DFT results

PBEsol on HSE06 geometries predicts that In_Hf-Sc_Hf in monoclinic HfO2 [P2_1/c] (charge -1, spin 1/2, about C1 symmetry, nucleus: Hf with 7 O at 2.02 to 2.28 Å, 4.63 Å from the atom with the most spin) (remark: a lower, rearranged state exists; the isotropic part lacks core polarization) has an isotropic ¹⁷⁷Hf hyperfine coupling a of 9.64 MHz and an axial ¹⁷⁷Hf hyperfine coupling b (A∥ = a + 2b) of 1.06 MHz.
r²SCAN+rVV10 gives a short-circuited Ni(111)/HfO2(111)/Ni(111) capacitor with the film in the ferroelectric Pca2_1 phase (6 cation planes thick, fcc Ni strained to fit the film, abrupt single-domain model, polarization counted from cubic fluorite) (remark: not checked against measurements) an out-of-plane electric field in the film (negative if it opposes the polarization) of 0.5 MV/cm.
DFT-PBEsol predicts that Cu at the Rh(111)/TiN(001) coincidence interface (one solute atom per 1.00 nm², matched at 16:11 surface cells, rotated by 4.3°, TiN strained by 2.4% and -0.8%) (remark: the same calculation in r2SCAN missed its lab check; an idealized interface, with no sites tried inside the TiN) has a Rice-Wang change in the work of separation per solute atom (negative if embrittling) (solute on the Rh fracture surface) of -0.16 eV.
DFT-HSE06 predicts that Si_Hf in ordered Hf0.5Zr0.5O2 [Pc] (net spin 0 μB at charge 0 and 1 μB at charge -1, in a metastable form at charge -1) (remark: it has rearranged away from the named sites; the host also self-traps holes; such values missed their lab check) has an emission width at 0 K (hole capture at charge -1) of 0.55 eV.